Task: estimate the PBEsol+U result for Ni3Zn2O5 [R-3m] (spins antiparallel between neighbouring (11-20) planes).
Answer: maximum site-projected spin moment 1.775 μB

Q: What does HSE03 give for a two-dimensional (2D) nanosheet of Sn3CuO4?
A: The maximum site-projected spin moment is 0.680 μB.

Task: estimate the PBEsol+U result for a sheet of PbMnCl2I2.
Answer: maximum site-projected spin moment 4.631 μB

Q: What does DFT-PBEsol give for Mn2BiSbO6 [R3] (spins antiparallel between neighbouring (0001) planes)?
A: The maximum site-projected spin moment is 4.068 μB.

Task: estimate the DFT (r2SCAN) result for V2Rb4O5 [P2_1/c].
Answer: maximum site-projected spin moment 1.780 μB

Task: estimate the DFT (r2SCAN) result for BiRuFe2O6 [R3].
Answer: maximum site-projected spin moment 3.726 μB

Q: What does PBE+U give for VNi2ScO6 [P2_1/m]?
A: The maximum site-projected spin moment is 1.780 μB.

Q: What does PBE+U give for Cr2SrBa2O6 [I4/mmm]?
A: The maximum site-projected spin moment is 2.920 μB.